First-principles data

NF3 (nitrogen trifluoride) (space group P-3)
functional: r2SCAN+rVV10
net moment: 0.0 μB per atom

RbAsS2 (space group C2/c)
functional: r2SCAN+rVV10
net moment: 0.0 μB per atom

Sc6OsCu5 (space group Immm)
functional: r²SCAN
net moment: 0.0 μB per atom

SnF3 (space group P6/mmm)
functional: r2SCAN+rVV10
net moment: 0.0 μB per atom

WCu2PbO6 (space group Cmcm)
functional: r2SCAN+U
net moment: 0.0 μB per atom

Al4SnSb2Se (space group I-42m)
functional: r²SCAN
net moment: 0.0 μB per atom

LiGaWMo2O8 (space group Cm)
functional: HSE06
net moment: 0.0 μB per atom

PdBaP2O7 (space group Pnma)
functional: r2SCAN+rVV10
net moment: 0.0 μB per atom

ZnMgO2 (space group Pna2_1)
functional: HSE06
net moment: 0.0 μB per atom

Ga8Y3C6 (space group P6/mmm)
functional: rev-vdW-DF2
net moment: 0.0 μB per atom

C15b SnCu4Mg
functional: r²SCAN
net moment: 0.0 μB per atom

InTlSeS (space group R3m)
functional: r²SCAN
net moment: 0.0 μB per atom

Ga3Co13 (space group Amm2)
functional: r²SCAN
net moment: 1.3 μB per atom

Ta3HfLaCa3O14 (space group R-3m)
functional: HSE06
net moment: 0.0 μB per atom

AlMgPS (space group P3m1)
functional: HSE06
net moment: 0.0 μB per atom

Al4As2S3 (space group P1)
functional: r2SCAN+rVV10
net moment: 0.0 μB per atom

CrNa4SbO6 (space group C2)
functional: r2SCAN+U
net moment: 0.0 μB per atom

Ca5BiO5 (space group P4/mmm)
functional: rev-vdW-DF2
net moment: 0.0 μB per atom

Os4PrSi2 (space group Cmmm)
functional: r²SCAN
remark: 4f moments left out
net moment: 0.0 μB per atom

AuPrO2 (space group R-3m)
functional: r2SCAN+rVV10
remark: 4f moments left out
net moment: 0.0 μB per atom

Al12Ta5Ti3Hf8 (space group P6mm)
functional: r²SCAN
net moment: 0.0 μB per atom

InGe3As3Se (space group F222)
functional: HSE06
net moment: 0.0 μB per atom

WFeN2 (space group P6_3/mmc)
functional: r²SCAN
net moment: 1.0 μB per atom

Al5BO5 (space group R3)
functional: r²SCAN
net moment: 0.0 μB per atom

Au3Pd2Hf (space group P4/mmm)
functional: r²SCAN
net moment: 0.0 μB per atom

Nb6BaS8 (space group P-6)
functional: PBEsol
net moment: 0.0 μB per atom

GeP (space group Fm-3m)
functional: r²SCAN
net moment: 0.0 μB per atom

InCdHgCuTe4 (space group I-4)
functional: r²SCAN
net moment: 0.0 μB per atom

Cu2Se (space group P4212)
functional: r2SCAN+rVV10
net moment: 0.0 μB per atom

MgTe9 (space group C2)
functional: r2SCAN+rVV10
net moment: 0.0 μB per atom

Mo4O7F (space group P1)
functional: r²SCAN
net moment: 0.0 μB per atom

stannite-type FeCu2GeS4
functional: r2SCAN+U
net moment: 0.0 μB per atom